formula; symmetry; method; transverse sound velocity vt of the polycrystalline aggregate [km/s]; Debye temperature from elastic constants [K]; experiment
wurtzite InSb; P6_3mc, hexagonal; DFT (PBEsol); 1.881; 191.8; InSb (F-43m): transverse speed of sound = 1.91 km/s (293 K), Debye temperature = 200 K (calorimetric, limit at 0 K)
SiSn; P63mc; PW91; 2.902; 314.1; -